DFT results

r²SCAN+rVV10 predicts that Cl5 Rb2 Ru1 (P4/mmm) has a ΔH$_{f}$ of -1.57 eV atom⁻¹.
r²SCAN gives Zn5 Zr1 (Cmmm) an absorption cross section per unit volume of a small sphere in water from 400 to 700 nm of 14 μm²/μm³ and an absorption cross section per unit volume of a small sphere in water from 700 to 1350 nm of 6.0 μm²/μm³.
r²SCAN predicts that Rh5 Ru1 Sc6 (Cmmm) has an unscreened Drude plasma frequency ħω_p of 4.41 eV, a minimum unscreened plasma energy over polarizations of 4.28 eV, an energy of the lowest-lying plasmon of 10.77 eV, a −ε$_{1}$/ε$_{2}$ at 633 nm of 0.58, a solar-weighted absorptance of an optically thick sample of 40 % and a daylight transmittance of a 10 nm film of 43 %.
r²SCAN+rVV10 gives H2 Si1 Sr3 (Cmcm) an energy spacing of the two uppermost valence bands of 0.02 eV.
r²SCAN gives Mg2 Pd3 Sc1 (Cmmm) a d$_{NN}$(Mg–Pd) of 2.74 angstrom and a d$_{NN}$(Sc–Pd) of 2.76 angstrom.
HSE06 predicts that Ba1 O4 Y2 (Pnma) has a calculated min. direct gap of 4.84 eV and a calculated energy gap including spin-orbit interaction of 4.84 eV.
r²SCAN+rVV10 predicts that CaGaNpCl6 (P-31c) has a local magnetic moment on Np of 3.68 Bohr magnetons.
r²SCAN predicts that Cu1 Ga2 Mn1 Pt4 (P4/mmm) has a logarithmic derivative of the magnetic moment with respect to volume of 0.40 and a bulk modulus under hydrostatic loading of 197 GPa.
r²SCAN predicts that Ga1 In2 Pd4 Sr1 (R$\bar{3}$m) has a N_4d(E$_{F}$) of Sr in states/(eV·Sr atom) of 0.55, a N_4d(E$_{F}$) of Pd in states/(eV·Pd atom) of 0.23, a N_5s(E$_{F}$) of In in states/(eV·In atom) of 0.081, a N_5p(E$_{F}$) of In in states/(eV·In atom) of 0.45, a N_4s(E$_{F}$) of Ga in states/(eV·Ga atom) of 0.12 and a N_4p(E$_{F}$) of Ga in states/(eV·Ga atom) of 0.31.
r²SCAN gives Al1 In2 Pd1 Pt2 Ti3 (Amm2) a largest spin magnetic moment in an atom-centered sphere of 0.56 Bohr magnetons.
r²SCAN predicts that Ge2 La6 Si1 (Immm) has a mean Bader basin volume V$_{Bader}$ of La of 29.1 Å^3, a mean Bader basin volume V$_{Bader}$ of Ge of 29.2 Å^3 and a mean Bader basin volume V$_{Bader}$ of Si of 37.3 Å^3.
r²SCAN+U predicts that La1 O8 P2 V1 (C2/m) has a ΔH$_{f}$ of -2.94 eV atom⁻¹.